Computed values

We ran r²SCAN on orthorhombic MnFeGaO4 [Imma, orthorhombic] and found that its density is 5.38 g/cm³, its energy above competing phases is 15 meV/atom and its cohesive energy is 5.07 eV/atom. When orthorhombic Ca2In2O5 [Pnma, orthorhombic] is calculated with QSGW, the least direct gap by QSGW is 4.55 eV. When a (1 1 -2)-oriented monoclinic In4TiO8 surface [C2/m, monoclinic] is calculated with r²SCAN, the surface energy is 1.1 J/m2. When a (0001)-oriented hexagonal Hf3GeC2 surface [P6_3/mmc, hexagonal] is calculated with r²SCAN, the surface energy is 2.4 J/m2. We ran HSE on rhombohedral tricalcium aluminate (Ca3Al2O6) [R-3, rhombohedral] and found that its calculated least direct gap is 5.23 eV, its density is 2.99 g/cm³ and its energy above competing phases is 42 meV/atom. In experiments on Ca3Al2O6 (Pa-3), the density is 3.04 g/cm³ (293 K). When tetragonal LaScSb [I4/mmm, tetragonal] is calculated with r2SCAN+rVV10, the density is 5.91 g/cm³ and the cohesive energy is 4.79 eV/atom. When orthorhombic La2Pd3In4 [Pnma, orthorhombic] is calculated with r²SCAN, the bulk modulus is 85 GPa. When Fe on In's site in In3GaP4 [P-43m] is calculated with r2SCAN, against HSE06's band edges, the defect's acceptor level, above the valence-band top is 0.87 eV and the defect's deepest level, from the nearer band edge is 0.70 eV.